Computed values

Pt3Li3ZnGe (Pmm2, #25) by GGA-PBE -> calculated band gap 0.0 eV